tetradymite-type Bi2TeSe2
functional: r2SCAN+D4
misfit strain for the best simple symmetry-preserving match to hexagonal BN(0001): 2.06 %